Simulation summary

formula & space group & functional & Wigner coherence term as a fraction of the total lattice thermal conductivity at 300 K (r2SCAN, Boltzmann transport) [%] & κ_l,avg at T = 300 K (r²SCAN) [W/(m·K)] & lattice thermal conductivity anisotropy ratio κ_max/κ_min at 300 K (BTE, r2SCAN) & lowest directional κ_L at 300 K (r2SCAN, phonon BTE) [W/(m·K)] & average phonon broadening relative to mode frequency at 300 K from the BTE with the r2SCAN functional [%] \\
\hline
NaMgAs & P4/nmm & Boltzmann equation in r2SCAN & 6 & 2.37 & 1.87 & 1.50 & 5.4 \\
LiBeAs & P4/nmm & Boltzmann equation in r2SCAN & 2 & 8.19 & 2.15 & 4.63 & 3.0 \\